Calculated properties

With rev-vdW-DF2, we obtain for an ordered monolayer of the amine C10H6F17N (R-NH2 → RNH2*, R = 1H,1H,2H,2H-perfluorodecyl) on bare WC(0001), ending in W (2.73 molecules per nm², 1 per cell) (remark: this kind of calculation missed its lab check; such changes were mostly too negative) a change in work function on coating of -1.22 eV.
Calculations on Si on the Hf site in HfO2 (hafnium oxide) in Pca21 (net spin 1 μB at charge +1 and 0 μB at charge 0) with DD-r2SCAN (remark: from an extrapolated curve; such barriers missed their lab check, and real ones can be far lower) yield a Marcus capture barrier (electron capture at charge +1) of 1.98 eV, a classical capture barrier from the configuration-coordinate curves (hole capture at charge 0) of 0.01 eV and a Marcus capture barrier (hole capture at charge 0) of 0.02 eV.
Calculations on polar orthorhombic (Pca21) HfO2 with Sc on 6.25% of the cation sites and compensating vacancies on 1.56% of the O sites ((111) film at 0% biaxial strain, one quasi-random Hf30Sc2O63 cell, uniform polarization reversal with the polar and spacer layers swapping roles) with r2SCAN+rVV10 (remark: not checked against measurements) yield a switching barrier of 69.9 meV per formula unit, an energy of the reversed state relative to the start, with the dopants left in place of 11.8 meV per formula unit, a spontaneous polarization (half the charge switched along c) of 50.8 μC/cm² and a spontaneous polarization (normal to the film) of 29.5 μC/cm².
With r2SCAN+rVV10, we obtain for the band of the O-H stretch of weakly hydrogen-bonded OH bonded to Si (the lower in wavenumber of 2 such; one mode per cell) at the reacting site before the step O-H* + Si(nPr)Cl3 → O-Si(nPr)Cl2* + HCl on α-cristobalite SiO2(101) with 4.9 single silanols per nm² (1.6 nm² cell) (remark: such values missed their lab check in r2SCAN+rVV10; rough for a hydrogen-bonded group) an anharmonic wavenumber (Morse estimate) of 3500 cm-1.